V2NiPd5 (I4/mmm, No. 139) / DFT-PBEsol / average DOS within approximately ±0.4 eV of the Fermi level: 1.019 states/eV per atom / degree of spin polarisation around EF: 76.95 % / G_VRH: 99.05 GPa / Hill-averaged Young's modulus: 257.3 GPa / highest zone-center phonon frequency of the computed cell: 265.1 cm^-1 / largest single-site spin moment (m_max): 1.293 μB
L10 MnPd (P4/mmm, No. 123) / SOGGA / average DOS within approximately ±0.4 eV of the Fermi level: 0.557 states/eV per atom / largest single-site spin moment (m_max): 3.618 μB [experiment: MnPd (CuAuI type, P4/mmm): ordered moment = 4.4 μB (for Mn, 298 K, neutron diffraction)]
paramontroseite VO2 (Pnma), -2% biaxial strain in the (001) plane / DFT (LDA) / average DOS within approximately ±0.4 eV of the Fermi level: 0.495 states/eV per atom / degree of spin polarisation around EF: 78.14 % / largest single-site spin moment (m_max): 1.103 μB
Pt2AgGa (Fmmm, No. 69) / DFT-HSE06 / average DOS within approximately ±0.4 eV of the Fermi level: 0.202 states/eV per atom / highest zone-center phonon frequency of the computed cell: 207.6 cm^-1
3R-TaSe2 (R3m) / r2SCAN+D3(BJ) / average DOS within approximately ±0.4 eV of the Fermi level: 0.628 states/eV per atom
Ge2Si3C2 (R3m), at 4 GPa / GFN1-xTB (tight binding) / average DOS within approximately ±0.4 eV of the Fermi level: 0.145 states/eV per atom
SbN2Se2 (C2/m, No. 12) / DFT (LDA) / average DOS within approximately ±0.4 eV of the Fermi level: 0.309 states/eV per atom
Ba3Sc2ZrS7O2 (C2/m, No. 12) / DFT-PBEsol / average DOS within approximately ±0.4 eV of the Fermi level: 0.484 states/eV per atom / highest zone-center phonon frequency of the computed cell: 690.5 cm^-1